Simulation summary

K2Cd2F2Br3Cl in Pm
functional: r²SCAN
enthalpy of mixing ΔH_mix from the P21/m end members KCdFCl2 and KCdFBr2: 2.005 meV atom⁻¹